DFT results

| Compound | Symmetry | Theory | Remark | E − E(P3m1) [meV per atom] |
|---|---|---|---|---|
| rock-salt SiC | Fm-3m | DFT (PBE) | doubtful: it includes the strain energy of another functional's geometry | 741.2 |